Calculations on an H atom (neighbours Ga at 1.56 Å (which has 4 O); nearest O at 2.81 and 2.84 Å) at an O vacancy holding one H (charge -1; as H on metal; the missing O was bonded to 2 Ga and 1 Zn; nearest metals Ga at 1.9 Å, Zn at 2.5 Å, Ga at 2.9 Å, Ga at 3.1 Å and In at 3.6 Å) in non-crystalline InGaZnO4 with LAK on r2SCAN geometries (remark: such values missed their lab check, which had only other elements; a learned potential made the glass; metals trap two of the electrons, and in HSE06 such forms are almost never as stable as charge +1; includes a lasting rearrangement of the glass) yield a quadrupole coupling C_Q of ²H of 0.078 MHz and a field-gradient asymmetry η of 0.01. With r²SCAN, we obtain for an H atom (neighbours Zn at 1.71 Å (which has 3 O), Zn at 1.72 Å (3 O); nearest O at 2.76 and 2.77 Å) at interstitial H (charge -1; as H on metal; nearest metals Zn at 1.7 Å, Zn at 1.7 Å, Zn at 2.8 Å, Ga at 2.8 Å and Zn at 3.1 Å) in amorphous ternary oxide containing gallium and zinc in a mole ratio of 1 to 2 (remark: such values missed their lab check, which had only other elements; a learned potential made the glass; usually not the lowest form at this charge) a quadrupole coupling C_Q of ²H of 0.057 MHz and a field-gradient asymmetry η of 0.29. With HSE06 on r2SCAN geometries, we obtain for an H atom (neighbours Zn at 1.59 Å (which has 3 O), Zn at 1.75 Å (4 O); nearest O at 2.41 and 2.54 Å) at interstitial H (charge -1; as H on metal; nearest metals Zn at 1.6 Å, Zn at 1.7 Å, Ga at 2.8 Å, Zn at 3.3 Å and Ga at 3.3 Å) in amorphous mixed oxide of indium, gallium and zinc in the atomic proportions 2:1:2 (remark: such values missed their lab check, which had only other elements; a learned potential made the glass; usually not the lowest form at this charge) a quadrupole coupling C_Q of ²H of 0.079 MHz and a field-gradient asymmetry η of 0.27. Calculations on an H atom (of a hydroxyl; nearest O at 0.990 and 1.88 Å; its O has In at 2.26 Å (which has 6 O), In at 2.32 Å (5 O), In at 2.41 Å (6 O)) at interstitial H (charge +1; as a hydroxyl; nearest metals In at 2.6 Å, In at 2.7 Å, In at 2.9 Å, In at 3.0 Å and In at 3.2 Å) in amorphous ternary oxide containing indium and zinc in a mole ratio of 5 to 1 with LAK on r2SCAN geometries (remark: such values missed their lab check, which had only other elements; a learned potential made the glass) yield a quadrupole coupling C_Q of ²H of 0.223 MHz and a field-gradient asymmetry η of 0.10. With LAK on r2SCAN geometries, we obtain for an H atom (of a hydroxyl; nearest O at 0.966 and 2.61 Å; its O has Ga at 1.88 Å (which has 4 O), In at 2.15 Å (4 O)) at interstitial H (charge -1; as a hydroxyl; nearest metals Ga at 2.4 Å, In at 2.6 Å, Zn at 2.9 Å, Ga at 3.1 Å and Ga at 3.3 Å) in amorphous mixed oxide of indium, gallium and zinc in the atomic proportions 1:1:2 (remark: such values missed their lab check, which had only other elements; a learned potential made the glass; metals trap two of the electrons, and in HSE06 such forms are almost never as stable as charge +1; includes a lasting rearrangement of the glass) a quadrupole coupling C_Q of ²H of 0.299 MHz and a field-gradient asymmetry η of 0.07. Calculations on an H atom (neighbours Ga at 1.58 Å (which has 3 O), In at 2.20 Å (5 O); nearest O at 2.50 and 2.71 Å) at an O vacancy holding two H (charge +2; as one H on metal and a hydroxyl; the missing O was bonded to 1 In and 2 Ga; nearest metals Ga at 1.7 Å, Ga at 2.2 Å, In at 2.4 Å, In at 3.2 Å and Ga at 3.4 Å) in amorphous In-Ga oxide (In:Ga = 3:1) with r²SCAN (remark: such values missed their lab check, which had only other elements; a learned potential made the glass; includes a lasting rearrangement of the glass) yield a quadrupole coupling C_Q of ²H of 0.069 MHz and a field-gradient asymmetry η of 0.11. Calculations on an H atom (of a hydroxyl; nearest O at 0.993 and 1.64 Å; its O has Zn at 2.02 Å (which has 4 O), In at 2.23 Å (6 O), In at 2.50 Å (6 O)) at interstitial H (charge +1; as a hydroxyl; nearest metals Zn at 2.1 Å, Zn at 2.4 Å, In at 2.6 Å, In at 2.7 Å and Zn at 2.7 Å) in amorphous In-Zn oxide (In:Zn = 1:3) with r²SCAN (remark: such values missed their lab check, which had only other elements; a learned potential made the glass; includes a lasting rearrangement of the glass) yield a quadrupole coupling C_Q of ²H of 0.201 MHz and a field-gradient asymmetry η of 0.04. With r²SCAN, we obtain for an H atom (neighbours In at 2.02 Å (which has 5 O), In at 2.14 Å (5 O), In at 2.30 Å (5 O); nearest O at 2.47 and 2.59 Å) at an O vacancy holding one H (charge +1; as H on metal; the missing O was bonded to 3 In and 1 Ga; nearest metals In at 2.2 Å, In at 2.2 Å, In at 2.3 Å, Ga at 2.4 Å and In at 3.1 Å) in amorphous mixed oxide of indium, gallium and zinc in the atomic proportions 4:1:1 (remark: such values missed their lab check, which had only other elements; a learned potential made the glass) a quadrupole coupling C_Q of ²H of 0.024 MHz and a field-gradient asymmetry η of 0.52.